| Crystal | Symmetry | Method | Remark | Result |
|---|---|---|---|---|
| CuInTeS | I212121 | r2SCAN+rVV10 | no self-trapped carrier was found | STH binding energy 0.00 eV |
| Ga2BaO4 | P6_3 | r²SCAN | - | STH binding energy 0.803 eV; ε_STH − ε_VBM 2.09 eV |
| GaInAg2O4 | P-3m1 | r2SCAN+rVV10 | no self-trapped carrier was found | STH binding energy 0.00 eV |
| wurtzite-derived Mg2PN3 | - | r2SCAN+rVV10 | no self-trapped carrier was found | STH binding energy 0.00 eV |
| ZnBa2Ge2S7 | P-42_1m | r2SCAN+rVV10 | - | STH binding energy 0.208 eV; ε_STH − ε_VBM 0.78 eV |
| Cu2ZnSiTe2Se2 | C2 | r²SCAN | no self-trapped carrier was found | STH binding energy 0.00 eV |
| SnCaO2 | Pmmn | r2SCAN+rVV10 | no self-trapped carrier was found | STH binding energy 0.00 eV |
| ErSm3O6 | Ia-3 | r²SCAN | - | STH binding energy 0.452 eV; ε_STH − ε_VBM 1.34 eV |
| YAG (Al5Y3O12) | - | r²SCAN | - | STH binding energy 0.663 eV; ε_STH − ε_VBM 2.07 eV |
| CdMgSi2As4 | I-4 | r²SCAN | no self-trapped carrier was found | STH binding energy 0.00 eV |
| MgTe2O5 | Pbcn | r²SCAN | no self-trapped carrier was found | STH binding energy 0.00 eV |
| ZnLi2F4 | P4_122 | r²SCAN | - | STH binding energy 1.58 eV; ε_STH − ε_VBM 3.44 eV; energy barrier for small-polaron hopping of holes 0.51 eV |
| Sr3Ge2O7 | P2_1/c | r2SCAN+rVV10 | - | STH binding energy 0.80 eV; ε_STH − ε_VBM 2.05 eV |
| K2NaInSb2 | Cmce | r²SCAN | no self-trapped carrier was found | STH binding energy 0.00 eV |
| InZn3AgS5 | C222_1 | r²SCAN | no self-trapped carrier was found | STH binding energy 0.00 eV |
| ThBaN2 | P6_3/mmc | r2SCAN+rVV10 | no self-trapped carrier was found | STH binding energy 0.00 eV |
| Zn2Si2Sb3P | C2 | r²SCAN | no self-trapped carrier was found | STH binding energy 0.00 eV |
| TiMgBi2O6 | P2_1/c | r2SCAN+rVV10 | - | STH binding energy 0.15 eV; ε_STH − ε_VBM 0.91 eV |
| Ba2BiSbO6 | R-3 | r2SCAN+rVV10 | no self-trapped carrier was found | STH binding energy 0.00 eV |
| SnZrO4 | P2/c | r²SCAN | - | STH binding energy 0.727 eV; ε_STH − ε_VBM 1.92 eV |
| NdZnSbO | P4/nmm | r²SCAN | no self-trapped carrier was found | STH binding energy 0.00 eV |
| ZnAlON | Pca21 | r²SCAN | - | STH binding energy 0.12 eV; ε_STH − ε_VBM 0.79 eV |
| In2Ba3O6 | I4/mmm | r²SCAN | - | STH binding energy 0.18 eV; ε_STH − ε_VBM 0.84 eV |
| Mg3SeS2 | Cmc2_1 | r²SCAN | - | STH binding energy 0.50 eV; ε_STH − ε_VBM 1.78 eV |
| orthorhombic perovskite GaYO3 | - | r²SCAN | - | STH binding energy 0.551 eV; ε_STH − ε_VBM 1.80 eV |
| GeSi7 | P-43m | r²SCAN | no self-trapped carrier was found | STH binding energy 0.00 eV |
| Zn2GeSiN4 | P2_1 | r²SCAN | no self-trapped carrier was found | STH binding energy 0.00 eV |
| BeZn4S5 | I-4 | r²SCAN | no self-trapped carrier was found | STH binding energy 0.00 eV |
| Ca2SrF6 | I4/mmm | r2SCAN+rVV10 | - | STH binding energy 1.758 eV; ε_STH − ε_VBM 4.50 eV |
| wurtzite MgTe | - | r2SCAN+rVV10 | no self-trapped carrier was found | STH binding energy 0.00 eV |
| VCu3Te2Se2 | Cmm2 | r²SCAN | no self-trapped carrier was found | STH binding energy 0.00 eV |
| Sn2Cs2O3 | I2_13 | r²SCAN | no self-trapped carrier was found | STH binding energy 0.00 eV |